Calculated properties

Na2CdSnSe2S2 (No. 5); r²SCAN+D3(BJ) (remark: doubtful: it includes the strain energy of another functional's geometry); E_mix (ref. Na2CdSnS4 and Na2CdSnSe4, both I-4): 1.325 meV per atom